compound  system  theory  remark  result
single H atom inserted into amorphous Ta₂N  mean over cells, without zero-point energy  r²SCAN  not checked against measurements; for H in metallic glasses such barriers are mostly above the measured ones; a learned potential made the glass  permeability activation energy EΦ per atom referenced to H₂(g) 0.26 eV; diffusion barrier 0.88 eV
an extra H atom in amorphous Cu50Zr50  in one cell, at the highest saddle of the easiest endless path, with nearby atoms Zr 1.91, Zr 1.92, Zr 1.92 Å away, without zero-point energy  r²SCAN  this method missed its lab check on diffusion barriers; for H in metallic glasses such barriers are mostly above the measured ones; a learned potential made the glass  permeability activation energy EΦ per atom referenced to H₂(g) -0.37 eV; diffusion barrier 0.66 eV
an extra F atom in amorphous TiSi  in one cell, at the highest saddle of the easiest endless path, with nearby atoms Ti 1.97, Si 2.22, Ti 2.33 Å away, without zero-point energy  PBEsol on rescaled r²SCAN geometries  not checked against measurements; a saddle's energy may be too low, if the glass itself settled; for H in metallic glasses such barriers are mostly above the measured ones; a learned potential made the glass  permeability activation energy EΦ per atom referenced to F₂(g) -1.36 eV; diffusion barrier 1.64 eV
single O atom inserted into amorphous Ta₇₅Si₂₅  in one cell, at the highest saddle of the easiest endless path, with nearby atoms Ta 1.95, Ta 2.00, Ta 2.07 Å away, without zero-point energy  r²SCAN  not checked against measurements; for H in metallic glasses such barriers are mostly above the measured ones; a learned potential made the glass  overall activation barrier per atom for permeation from triplet O₂ in the gas phase -2.01 eV
single Cl atom inserted into amorphous Ti₄₂Si₈N₅₀  in one cell, at the highest saddle of the easiest endless path, with nearby atoms Si 2.16, Ti 2.23, Si 2.37, Ti 2.43, Ti 2.54 Å away, without zero-point energy  RPBE on rescaled r²SCAN geometries  not checked against measurements; for H in metallic glasses such barriers are mostly above the measured ones; a learned potential made the glass  permeability activation energy EΦ per atom referenced to Cl₂(g) 2.12 eV
an extra Cl atom in amorphous Ti35Si22N43  in one cell, at the highest saddle of the easiest endless path, with nearby atoms Si 2.52, Ti 2.54, N 2.60, Si 2.61, Ti 2.61, Ti 2.62, N 2.64, N 2.81, N 2.87, Ti 3.02 Å away, without zero-point energy  r²SCAN  not checked against measurements; the chain of hops may not join up in DFT; for H in metallic glasses such barriers are mostly above the measured ones; a learned potential made the glass  permeability activation energy EΦ per atom referenced to Cl₂(g) 1.85 eV
single H atom inserted into amorphous MoN  in one cell, at the highest saddle of the easiest endless path, with nearby atoms N 1.63, Mo 1.76, Mo 1.95, Mo 2.18 Å away, without zero-point energy  PBEsol on rescaled r²SCAN geometries  not checked against measurements; for H in metallic glasses such barriers are mostly above the measured ones; a learned potential made the glass  permeability activation energy EΦ per atom referenced to H₂(g) 0.86 eV; diffusion barrier 1.30 eV
an extra O atom in amorphous TiSi  in one cell, at the highest saddle of the easiest endless path, with nearby atoms Si 1.71, Ti 1.95, Ti 2.25, Ti 2.26, Ti 2.47 Å away, without zero-point energy  RPBE on rescaled r²SCAN geometries  not checked against measurements; for H in metallic glasses such barriers are mostly above the measured ones; a learned potential made the glass  overall activation barrier per atom for permeation from triplet O₂ in the gas phase -1.49 eV; diffusion barrier 1.91 eV